Computed values

According to HSE06 ΔSCF on r2SCAN+rVV10 geometries, a Ga atom (in CH3Ga; bonded to C, and to 3 O of the surface) of reacted GaMe3 (split into CH3Ga (on O) and 2 × CH3 (on Al)) on Al₂O₃(0001) (α phase, clean surface) (adsorption density 0.73 nm⁻²) (remark: not checked against measurements; other products may be lower) has a Ga 2p3/2 BE shift vs. Ga with 3 C neighbors in gaseous Me3Ga of -0.18 eV.
At the transition-state theory on optB88-vdW//r2SCAN+rVV10 level, the reaction O-H* + Ru(acac)3 → O-Ru(acac)2* + Hacac (Ru(acac)3 = tris(acetylacetonato)ruthenium) at a full inhibitor layer of (dimethylamino)trimethylsilane (bound by SiMe3(NMe2) + H* → SiC3H9* + C2H7N; 0.7 per nm²) on SiOCH model surface of methylated a-SiO₂ (2.8 Si-CH₃/nm², 1.4 OH/nm²) (at a gas pressure of 10 Pa, in a 1.45 nm² simulation cell) (remark: not checked against measurements; one patch of a glass that a learned potential made; the separated products may be too high; the slab may have a lower form; with estimated vibrations) shows an Arrhenius activation energy for product desorption into the gas phase at 250 °C of 0.94 eV and a lg(k_des/s⁻¹) for gaseous product desorption, T = 250 °C of 8.9.
At the ωB97X-D3(BJ) level, gas-phase abstraction from BCl₃ by SiH₃ to form BCl₂ and SiH₃Cl shows a ΔS‡ (298 K, 1 bar, doublet path, vs. separated reactants) of -141.0 J/(mol K) and a ΔZPE‡ (doublet, relative to separated reactants) of 8.4 kJ/mol.
At the DFT (LDA) level, rutile TiO2 with 2 Al for Ti and 1 O vacancy in 16 formula units (lowest arrangement found, (101) film at +2% biaxial strain, space group P1, the ideal rutile cell's axes, single domain at 0 K and fixed strain) (remark: the same calculation in r2SCAN+rVV10 missed its lab check; the rutile cell can't hold a distortion that may lower it; for one orientation of the dopants; the cell is polar, so this may be a frozen ferroelectric's response; undoped rutile TiO2 comes out much too soft) shows a smallest principal component of the static permittivity tensor of 73.3, a second-largest principal static dielectric constant of 115 and a highest principal value of the static permittivity tensor of 217.
At the r2SCAN molecular dynamics level, one impact of a neutral 25 eV Ar atom on clean m-HfO₂(-111) (projectile launched perpendicular to the surface, aimed to miss oxygen 1.2 Å deep by 0.80 Å and hafnium 1.2 Å deep by 1.59 Å, 0 K substrate, depths taken from the highest host atom, negative above it) (remark: one trajectory, not a mean) shows a distance from the projectile to the nearest atom at 1.2 fs of 3.72 Å, a distance from the projectile to the nearest atom at 7.1 fs of 3.23 Å, a distance from the projectile to the nearest atom at 13 fs of 2.81 Å, a distance from the projectile to the nearest atom at 19 fs of 2.30 Å, a distance from the projectile to the nearest atom at 25.3 fs of 1.81 Å and a distance from the projectile to the nearest atom at 33.5 fs of 1.84 Å.
According to ωB97M-V//PBE0-D3(BJ), the gas-phase reaction V(OiPr)4 + H2O → V(OH)(OiPr)3 + iPrOH (remark: not checked against measurements) has a reaction enthalpy change, ΔH_rxn (298 K) of 15.8 kJ/mol, a free energy change ΔG for the reaction at 298 K, 1 bar of 4 kJ/mol, a free energy change ΔG for the reaction at 500 K, 1 bar of -6 kJ/mol and a free energy change ΔG for the reaction at 700 K, 1 bar of -16 kJ/mol.
At the transition-state theory on rev-vdW-DF2//r2SCAN+rVV10 level, the reaction N-H* + SiMe(NMe2)3 → N-SiMe(NMe2)2* + HNMe2 (SiMe(NMe2)3 = tris(dimethylamino)(methyl)silane) on amorphous Si3N4 with 4.3 NH2 and 4.3 NH per nm² (1.16 nm² cell, gas at 10 Pa) (remark: this method missed its lab check on sticking probabilities; its edge-sharing tetrahedra may be unusually reactive; one patch of a glass that a learned potential made; the slab has a lower form) shows a log10 of the site-normalised net rate (s⁻¹) at 150 °C, parallel reactions not considered of -14.1, a log10 of the site-normalised net rate (s⁻¹) at 250 °C, parallel reactions not considered of -12.1, a log10 of the site-normalised net rate (s⁻¹) at 350 °C, parallel reactions not considered of -10.8 and a log10 of the site-normalised net rate (s⁻¹) at 450 °C, parallel reactions not considered of -9.8.
According to DFT (LDA), wurtzite GaN with Sc on 41.7% of the cation sites ((0001) film at -2% biaxial strain, one quasi-random Ga28Sc20N48 cell, single domain) (remark: the same calculation in r2SCAN+rVV10 missed its lab check) has an effective piezoelectric coefficient d33,f of a clamped film along the film normal of 5.11 pm/V.